Simulation summary

## Na-Cu-Ga compound NaCu₂Ga₈ (I4/mmm), start: r²SCAN
G₀W₀@r2SCAN results
G0W0 quasiparticle lifetime of electrons 2 eV above the Fermi level: 12.3 fs
electron inelastic mean free path λ at 2 eV in the G0W0 approximation: 10.9 nm
τh at 2 eV (G₀W₀): 10.9 fs
hot-hole inelastic mean free path λh at 2 eV from one-shot GW: 7.9 nm
electron inelastic mean free path λ at 5 eV in the G0W0 approximation: 3.1 nm

## PtGeS (Pca2₁), temperature: 300, grain: 20
Boltzmann equation in r2SCAN+rVV10 results
BTE-calculated mean phonon thermal conductivity κph at 300 K using the r²SCAN functional: 25.70 W m-1 K-1
lattice thermal conductivity along the least conductive direction at 300 K (BTE, r2SCAN): 21.95 W m-1 K-1
κL,max/κL,min at 300 K (r2SCAN, BTE): 1.32
average phonon linewidth-to-frequency ratio at 300 K from the Boltzmann transport equation with r2SCAN: 0.26 %
Wigner coherence term as a fraction of the total lattice thermal conductivity at 300 K (r2SCAN, Boltzmann transport): 0.19 %
average κ_lat (r2SCAN+vdW, 300 K, grain size 20 nm): 4.14 W m-1 K-1

## silver beryllium aluminum oxide (AgBe₃AlO₅) (R3m)
r2SCAN meta-GGA results
volumetric mass density: 4.75 g/cm^3
ΔE vs. competing phases: 23 meV atom⁻¹
cohesive energy (E_coh): 5.84 eV atom⁻¹

## orthorhombic CaMoO₃
r2SCAN+U with independent particles and r2SCAN+U's gap, at long wavelengths results
zero-frequency birefringence at the independent-particle level: 0.115
index of refraction n(λ → ∞) at the independent-particle level: 2.47

## Li₂CuVSe₂S₂ (Pmm2)
r2SCAN meta-GGA results
r2SCAN phonon thermal conductivity in the a direction at 300 K from Boltzmann transport theory: 2.11 W m-1 K-1
lattice thermal conductivity along the b axis at 300 K (BTE, r2SCAN): 1.91 W m-1 K-1
c-axis phonon thermal conductivity κph at T = 300 K (Boltzmann transport equation, r²SCAN meta-GGA): 8.83 W m-1 K-1
MFP below which phonons contribute 50% of κ_lat at 300 K (r²SCAN, BTE): 35.4 nm
lattice contribution to the thermal conductivity at 300 K (directional average, single isotope per element, r2SCAN + BTE): 4.42 W m-1 K-1
four-phonon (4ph) share of scattering among the phonons responsible for heat transport at 300 K from the Peierls–Boltzmann equation in r2SCAN: 23.3 %

## La₄GeI₅ (C2/m), (201) face
r2SCAN+rVV10 results
surface energy σ: 0.34 J m⁻²

## ThOs2 (P63/mmc)
r2SCAN meta-GGA results
net transport spin polarization along the majority-spin direction: 0.00 %
minimum plasma frequency over all directions: 1.69 eV
ωp (maximum over directions): 1.92 eV
ρλ product: 32.8 10⁻¹⁶ Ω m²
ρλ along the best axis: 28.3 10⁻¹⁶ Ω m²
resistivity times electron mean free path along the axis where the product is largest: 35.5 10⁻¹⁶ Ω m²

## RuN₃F₂ (C2/m)
DD-r2SCANH with spin-orbit coupling results
difference between the lowest direct and fundamental band gaps (E_dir − Eg) in DD-r2SCANH: 0.28 eV

## iron beryllium silicide (FeBeSi) (Fdd2)
r2SCAN meta-GGA results
magnetic moment per atom: 0.00 μB/atom

## germanium monoselenide (P3m1)
HSE06 hybrid DFT results
Nv*K* (electrons, HSE06): 4.6
effective mass m* of electrons along the axis of smallest mass from the HSE06 hybrid functional: 0.26 m₀
HSE06 electron effective mass along the heaviest direction: 0.33 m₀
minimum vertical separation between the two lowest conduction bands near the CBM (HSE06): 2.71 eV
assured electron Fermi-surface complexity factor Nv*K* at the HSE06 level: 3.1
assured electron DOS mass mde calculated with the HSE06 hybrid functional: 0.74 m₀

## LuCuO3 (Pnma)
r2SCAN+U+rVV10 results
heat of formation: -2.28 eV atom⁻¹

## half-Heusler ScNiBi (F4̄3m)
Meep, on r2SCAN with the gap of HSE06 results
wire-grid extinction ratio (ER) at λ = 365 nm: 37.1 dB
pass-axis transmittance of the wire grid at 365 nm: 63 %